Computed values

(111) fluorite-type cobalt disilicide surface (Fm-3m, No. 225), thickness t = 9.2 Å by r2SCAN meta-GGA → surface energy 1.73 J/m2